Calculated properties

Q: What does HSE06 hybrid DFT give for Zr₂TiPt₂NiGe₃ (#44)?
A: The excess enthalpy over a mechanical mixture of Imm2 Ti₃Pt₂NiGe₃ and Imm2 Zr₃Pt₂NiGe₃ is 16.26 meV per atom.